Within DFT (r2SCAN), tetragonal sodium tetrahydroaluminate (temperature: 300) is found to have a lattice thermal conductivity along the c axis at 300 K (BTE, r2SCAN) of 2.44 W/mK.
beryllium dihydride (I4̄2d) (temperature: 300) was studied in DFT (r2SCAN), where its lattice thermal conductivity along the c axis at 300 K (BTE, r2SCAN) equals 20.72 W/mK.
Within DFT (r2SCAN), RhBO3 (R-3c) (temperature: 300) is found to have a lattice thermal conductivity along the c axis at 300 K (BTE, r2SCAN) of 59.04 W/mK.
Li₂Zn₃Mo₄N₈ (P3̄m1) (temperature: 300) was studied in DFT (r2SCAN), where its lattice thermal conductivity along the c axis at 300 K (BTE, r2SCAN) equals 1.68 W/mK.
Within DFT (r2SCAN), Pb₂Sm₂O₇ (Fd3̄m) (temperature: 300) is found to have a lattice thermal conductivity along the c axis at 300 K (BTE, r2SCAN) of 5.69 W/mK.
Within DFT (r2SCAN), zinc-blende BeS (F-43m) is found to have a lattice thermal conductivity along the c axis at 300 K (BTE, r2SCAN) of 150.10 W/mK.
Within DFT (r2SCAN), γ-MgH2 (Pbcn) (temperature: 300) is found to have a lattice thermal conductivity along the c axis at 300 K (BTE, r2SCAN) of 23.48 W/mK.
Within DFT (r2SCAN), LiBeAs (P4/nmm) (temperature: 300) is found to have a lattice thermal conductivity along the c axis at 300 K (BTE, r2SCAN) of 4.74 W/mK.